Simulation summary

compound & space group & case & functional & remark & surface formation energy [J/m2] \\
\hline
ordered Ga$_{0.5}$Al$_{0.5}$N & P3m1, #156 & (11$\bar{2}$0) facet, 7.9 Å thick layer & PET-OMat-S (machine-learned potential) & - & 1.96 \\
NbP & I41md & (110) surface, 7.0 Å film & DFT-PBEsol & - & 2.51 \\
scandium indium copper oxide ScIn$_{2}$Cu$_{3}$O$_{6}$ & C2/m, #12 & (0 1 0) facet, 9.8 Å thick layer & r2SCAN+D3(BJ)-ATM & doubtful: it includes the strain energy of another functional's geometry & 1.19 \\
MnP-type PdSi & Pnma & (100) surface, 5.6 Å film & DFT-PBE & - & 1.46 \\
Sr$_{2}$CN$_{2}$Cl$_{2}$ & C2/m, #12 & (0 1 0) facet, 10.6 Å thick layer & r2SCAN+D4 & doubtful: it includes the strain energy of another functional's geometry & 0.55 \\
zinc-blende aluminum phosphide & - & (1 1 0) facet, 3.9 Å thick layer & revPBE+D3(BJ) & doubtful: it includes the strain energy of another functional's geometry & 1.06 \\
lithium orthoantimonate & I4/mmm, #139 & (1 0 0) facet, 6.2 Å thick layer & MACE-MPA-0 (machine-learned potential) & - & 0.54 \\
potassium yttrium sulfide KYS$_{2}$ & R$\bar{3}$m, #166 & (11$\bar{2}$0) facet, 6.1 Å thick layer & r2SCAN+D3(BJ) & - & 0.98 \\
TiTaSi4 & Amm2 & (010) surface, 7.1 Å film & r2SCAN+SOC & doubtful: it includes the strain energy of another functional's geometry & 1.86 \\
cadmium metastannate & C2/m, #12 & (1 0 0) facet, 17.4 Å thick layer & DFT (r2SCAN) & doubtful: it includes the strain energy of another functional's geometry & 0.93 \\
RuNiGe2 & Pmn21 & (010) surface, 11.2 Å film & PET-OMat-S (machine-learned potential) & - & 1.99 \\
Sn2SSe & R-3m & (11-20) surface, 4.1 Å film & MS2 & doubtful: it includes the strain energy of another functional's geometry & 0.15 \\